Computed values

Formula, Case, Method, Remark, Result
non-crystalline SiO2 carrying 4.1 OH per nm² of surface, "C atom (in C4H10AlO; bonded to 3 H and Al) of reacted AlMe2(OiPr) (split into C4H10AlO (on O) and CH3 (on Si)), adsorbate coverage of 0.69 per nm²", r2SCAN ΔSCF on r2SCAN+rVV10 geometries, "its lab check passed, but had no case like this; one small patch, and a learned potential made the glass; the surface is metastable, as it has a lower form; other products may be lower", "core-level C 1s binding energy (from the vacuum level of the adsorbate-free surface, calibrated to one measured line) 289.62 eV"
clean Ru(0001) surface, "C atom (in C12H13Ru; bonded to H, 2 C and Ru; C-C 1.42 to 1.46 Å, C-Ru 2.39 Å; one of 6 alike) of reacted (benzene)(1,3-cyclohexadiene)ruthenium (split into C12H13Ru (on Ru) and H (on Ru)), adsorbate coverage of 0.99 per nm²", RPBE ΔSCF on r2SCAN+rVV10 geometries, "its lab check passed, but had no case like this; other products may be lower", "core-level C 1s binding energy (from the Fermi level, calibrated to one measured line) 284.22 eV"
(0001) surface of β-Si3N4 with NH2 and NH coverages of 6.0 and 6.0 nm⁻², "C atom (in C6O6W; bonded to O and W, and to N of the surface) of reacted W(CO)6 (turned into C6H2NO6W (with NH2 from the slab, on Si)), adsorbate coverage of 0.67 per nm²", r2SCAN ΔSCF on r2SCAN+rVV10 geometries, "its lab check passed, but had no case like this; other products may be lower; less sure, as electrons probably drifted into a level that the hole pulls down", "core-level C 1s binding energy (from the vacuum level of the adsorbate-free surface, calibrated to one measured line) 290.86 eV"
clean Mo(110) surface, "C atom (bonded to H and 2 C, and to 3 Mo of the surface) of intact adsorbed HfCp2Me2, adsorbate coverage of 0.89 per nm²", RPBE ΔSCF on r2SCAN+rVV10 geometries, "its lab check passed, but had no case like this; partly dissociated, with a bond stretched by over 18%; at best metastable, as a reacted form is lower", "core-level C 1s binding energy (from the Fermi level, calibrated to one measured line) 284.89 eV"
hydroxylated (-111) surface of monoclinic HfO2 with 2.3 terminal and 2.3 bridging OH groups per nm², "C atom (bonded to F and 2 C, and to Hf of the surface) of intact adsorbed hexafluorobutadiene, adsorbate coverage of 0.76 per nm²", PBEsol ΔSCF on r2SCAN+rVV10 geometries, "its lab check passed, but had no case like this; a bond of the surface opens", "core-level C 1s binding energy (from the vacuum level of the adsorbate-free surface, calibrated to one measured line) 290.92 eV"
pristine GaAs (110) facet, "C atom (in C6H18HfN3; bonded to 3 H and N; one of 6 alike) of the adsorbed product of the step Hf(NMe2)4 → Hf(NMe2)3* + NMe2*, adsorbate coverage of 0.74 per nm²", HSE06 ΔSCF on r2SCAN+rVV10 geometries, "its lab check passed, but had no case like this; the product may have lower forms", "core-level C 1s binding energy (from the vacuum level of the adsorbate-free surface, calibrated to one measured line) 290.64 eV"
non-crystalline InGaZnO4 carrying 6.9 OH per nm² of surface, "C atom (in C6H15O3Si; bonded to 2 H, O and C; C-O 1.44 Å, C-C 1.51 Å; one of 2 alike) of the adsorbed product of the step O-H* + Si(OEt)4 → O-Si(OEt)3* + EtOH, adsorbate coverage of 0.86 per nm²", HSE06 ΔSCF on r2SCAN+rVV10 geometries, "its lab check passed, but had no case like this; one small patch, and a learned potential made the glass; the surface is metastable, as it has a lower form; the product may have lower forms", "core-level C 1s binding energy (from the vacuum level of the adsorbate-free surface, calibrated to one measured line) 291.61 eV"
bare Si(100) slab with p(2×2) dimer buckling, "C atom (bonded to 3 H and C; one of 2 alike) of intact adsorbed SiH3(NEt2), adsorbate coverage of 0.85 per nm²", PBEsol ΔSCF on r2SCAN+rVV10 geometries, "its lab check passed, but had no case like this; at best metastable, as a reacted form is lower", "core-level C 1s binding energy (from the vacuum level of the adsorbate-free surface, calibrated to one measured line) 290.10 eV"
bare α-Al2O3(0001), "C atom (bonded to 3 H and Pt; one of 3 alike) of intact adsorbed Pt(MeCp)Me3, coverage 0.73 per nm²", r2SCAN ΔSCF on r2SCAN+rVV10 geometries, "its lab check passed, but had no case like this", "core-level C 1s binding energy (from the vacuum level of the adsorbate-free surface, calibrated to one measured line) 289.42 eV"